Ge(100)-(2×1), with one OH and one H on each dimer, and every OH on the same side of the row, gain peak (mostly the antisymmetric C-H stretch of CH3 bonded to N; the higher in wavenumber of 2 such) in the infrared difference spectrum (after less before, reacting groups only, field normal to the surface, 20 cm-1 line width) of the step O-H* + Hf(NMe2)4 → O-Hf(NMe2)3* + HNMe2, 1.3 nm² cell by r2SCAN+rVV10 (remark: the product may have lower forms) => harmonic wavenumber 3015 cm-1
m-zirconia, complex of Hf at the Zr position and Nb at the Zr position (HfZr–NbZr), charge -1, spin 1, about C1 symmetry, nucleus: O with 3 Zr at 2.15 to 2.23 Å and 1 Nb at 2.28 Å, 2.28 Å from the atom with the most spin by HSE06 => principal ¹⁷O hyperfine value (smallest in size) 0.24 MHz, principal ¹⁷O hyperfine value (middle in size) -1.82 MHz, principal ¹⁷O hyperfine value (largest in size) 3.62 MHz, core-polarization part of the isotropic ¹⁷O hyperfine coupling 0.80 MHz
diffusion of the pair of substitutional S and a vacancy on Si sites along the (114)[1-10] symmetric tilt grain boundary in C11b MoSi2 by r²SCAN (remark: not checked against measurements) => segregation energy from the same defect in bulk MoSi2 (negative if bound) -2.55 eV
solid Hf(C8H13O3)2(OiPr)2 (C8H13O3 has SMILES CC([O-])=CC(=O)OC(C)(C)C), molecular crystal, SG C2/c, 2 f.u./primitive cell by r2SCAN+rVV10//rev-vdW-DF2 (remark: the same calculation in rev-vdW-DF2 missed its lab check on differences between like compounds; melting and decomposition are ignored) => log10 of the vapor pressure in Pa (100 °C) -0.3, log10 of the vapor pressure in Pa (150 °C) 2.0
indium zinc oxide (amorphous, 2 In per 1 Zn), O atom (bonded to 2 In and 2 Zn at 2.02 to 2.19 Å), non-defective cell, melt-quench realization 7 by r²SCAN (remark: such values missed their lab check; a learned potential made the glass) => quadrupole coupling C_Q of ¹⁷O -1.91 MHz, field-gradient asymmetry η 0.51
wurtzite ZnO (P63mc), Cu on Zn's site next to a vacancy of O, charge 0, spin 1/2, about Cs symmetry, nucleus: Zn with 3 O at 2.01 Å, 3.03 Å from the atom with the most spin, mean of 2 alike by HSE06 (remark: this charge is never the stable one) => quadrupole coupling eQVzz/h of ⁶⁷Zn 3.32 MHz, field-gradient asymmetry η 0.77, net spin on the atom (in its Voronoi cell) -0.003 electrons, net s spin on the atom (in its PAW sphere) -0.001 electrons, net p spin on the atom (in its PAW sphere) -0.001 electrons
hydroxyl-terminated α-Al2O3(0001) at a bridging OH coverage of 15.3 nm⁻², surface O atom (bonded to H and 2 Al, and to Al of the adsorbate; donating 2 H bonds to O; 0.2 Å above the adsorbate-free surface's top heavy atom) beside intact adsorbed Al2Me6, at a coverage of 0.73/nm² by PBEsol ΔSCF on r2SCAN+rVV10 geometries (remark: its lab check passed, but had no case like this; partly dissociated, with a bond stretched by over 18%) => core-level O 1s binding energy (from the vacuum level of the adsorbate-free surface, calibrated to one measured line) 536.43 eV, core-level O 1s binding-energy shift (relative to the substrate's own line) 2.09 eV
amorphous phase of In-Ga-Zn-O with 1:1:2 cation stoichiometry, O atom (bonded to 1 In, 1 Ga and 1 Zn; 3.65 Å from the defect) at an O vacancy (charge +2; the missing O was bonded to 2 In and 1 Ga; nearest metals In at 2.3 Å, In at 2.3 Å, Ga at 3.2 Å, Ga at 3.3 Å and Ga at 3.3 Å) by LAK on r2SCAN geometries (remark: such values missed their lab check; a learned potential made the glass; includes a lasting rearrangement of the glass) => quadrupole coupling C_Q of ¹⁷O 3.59 MHz
aqueous Si(SiH3)3–F + H2O reaction (Si–F cleavage, cluster model of Si following a halogen etch), pure water, 2 explicit water molecules added, via the associative pathway by ωB97M-V/C-PCM//B3LYP-D4 (remark: this method missed its lab check; the change with temperature is unreliable) => log10 of the Eyring rate per bond in s⁻¹ (80 °C, in pure water) -2.1, log10 of the Eyring rate per bond in s⁻¹ (160 °C, in pure water) -1.1
otherwise clean (110)-oriented GaSb surface, reaction H* + H* → H2(g) (recombinative desorption) at two top atoms that face each other across a trough (Ga-H and Sb-H), cell cross-section 1.58 nm² parallel to the surface by HSE06-D3(BJ)//r2SCAN+rVV10 (remark: not checked against measurements) => reaction energy (to the separated products) -0.33 eV, reaction energy (to the adsorbed products, before desorption) -0.43 eV, desorption energy of the gaseous product 0.11 eV
2H-WSe2 (P63/mmc), N on Se's site next to O on Se's site, 2H polytype, at the measured lattice, charge -1, C3v symmetry by r²SCAN => mean distance from N to 3 W neighbours (for the defect's N) 2.019 Å, mean distance from O to 3 W neighbours (for the defect's O) 2.087 Å, net spin moment 0 μB
Sn(NMe2)4 adsorbed on a free monolayer of h-BN, coverage 0.74 per nm², intact by r2SCAN+rVV10 => deformation energy of the surface 0.01 eV, deformation energy of the adsorbate 0.14 eV, interaction energy of the deformed adsorbate and surface -0.79 eV, nonlocal dispersion term of the adsorption energy -0.53 eV